K2LaRuO6 (space group Fm-3m), V_O⁰ defect, 30-atom cell, from the pure elements / PBEsol / formation enthalpy 1.06 eV
VCuAl (space group P4/nmm) / PET-OMAD-S (machine-learned potential) / bulk modulus K 137 GPa